Calculated properties

The (100) surface of HfTa2Ge2 [P4/mbm] (3.5 Å film) was studied in r2SCAN+SOC, where its vacuum work function equals 4.54 eV.
The (110) surface of Zr2Cu [I4/mmm] (9.0 Å film) was studied in r2SCAN meta-GGA, where its vacuum work function equals 3.82 eV.
In2AuYb(001) surface [Cmcm, orthorhombic] (thickness t = 11.3 Å) was studied in HSE06 hybrid DFT, where its vacuum work function equals 4.09 eV.
Within r2SCAN+rVV10, ZnNi2Y(001) surface [Pmma, orthorhombic] (thickness t = 19.6 Å) is found to have a vacuum work function of 3.59 eV.
PdZr6Se2(10-10) surface [P-62m, hexagonal] (thickness t = 19.3 Å) was studied in DFT (PBEsol), where its vacuum work function equals 3.63 eV.
Within r2SCAN meta-GGA, PtRu(110) surface [P4/mmm, tetragonal] (thickness t = 7.6 Å) is found to have a vacuum work function of 5.42 eV.
Within HISS, Al2Fe3Si(10-10) surface [P63/mmc, hexagonal] (thickness t = 8.3 Å) is found to have a vacuum work function of 4.45 eV.
The (110) surface of HfNbMn2 [P4/mmm] (4.3 Å film) was studied in DFT (PBEsol), where its vacuum work function equals 4.18 eV.